{"compound": "W₃MoSe₄Te₄", "space_group": "P3m1, No. 156", "system": "-1% (0001) biaxial strain", "method": "rev-vdW-DF2", "ΔE vs. the undeformed cell [meV/atom]": 2.974, "mean in-plane stress (negative in compression) [GPa]": -1.927}
{"compound": "MnFePt₃Ni₃", "space_group": "P4̄m2, No. 115", "system": "+3% (001) biaxial strain", "method": "DFT-r2SCAN", "average DOS within approximately ±0.2 eV of the Fermi level [states/eV per atom]": 0.438, "spin polarization near EF [%]": -32.88, "max. atomic spin moment ms [μB]": 3.981, "ΔE vs. the undeformed cell [meV/atom]": 17.75, "mean in-plane stress (negative in compression) [GPa]": 6.772}
{"compound": "Na2SrCdSb2", "space_group": "Pmc21", "method": "PET-MAD-S 1.6 (machine-learned potential)", "wavenumber of the lowest-lying optical phonon at the Brillouin zone centre (negative if imaginary) [cm^-1]": 48.01}
{"compound": "ordered PbS₀.₅Se₀.₅", "space_group": "P4/mmm, No. 123", "method": "DFT-PBEsol", "wavenumber of the lowest-lying optical phonon at the Brillouin zone centre (negative if imaginary) [cm^-1]": 30.64}
{"compound": "CsCdClI2", "space_group": "Pmmm", "method": "PET-OMat-S (machine-learned potential)", "wavenumber of the lowest-lying optical phonon at the Brillouin zone centre (negative if imaginary) [cm^-1]": 18.24}
{"compound": "TiTa2Nb3N6", "space_group": "P3m1", "system": "-1.6% biaxial strain in the (0001) plane", "method": "PET-MAD-S 1.6 (machine-learned potential)", "atomic volume [Å³ per atom]": 10.4}
{"compound": "ordered Ga₀.₅Al₀.₅P", "space_group": "Pmc2₁, No. 26", "system": "[001] axis strained uniaxially by +1.2%", "method": "DFT-PBEsol", "remark": "without LO-TO splitting", "highest optical phonon frequency at Γ [cm^-1]": 431}
{"compound": "TaGeC2", "space_group": "P3m1", "method": "revPBE", "average DOS within approximately ±0.4 eV of the Fermi level [states/eV per atom]": 0.188}
{"compound": "InAl₅N₆", "space_group": "R3, No. 146", "method": "DFT-PBE", "direction-averaged hole mass mh (harmonic mean) [mₑ]": 0.908}
{"compound": "WMoSe2Te2", "space_group": "P-6m2", "method": "DFT-PBE", "direction-averaged hole mass mh (harmonic mean) [mₑ]": 0.634}
{"compound": "δ-WN", "space_group": "P6̄m2, No. 187", "method": "DFT-r2SCAN", "average DOS within approximately ±0.2 eV of the Fermi level [states/eV per atom]": 0.476, "mean carrier speed at the Fermi energy [10⁵ m/s]": 7.539}
{"compound": "Ba2SrTi3O9", "space_group": "Pmm2", "system": "+4.5% shear strain between [100] and [001]", "method": "rigid-ion Morse (force field)", "remark": "doubtful", "ΔE vs. the undeformed cell [meV/atom]": 10.36, "shear stress component [GPa]": 5.870}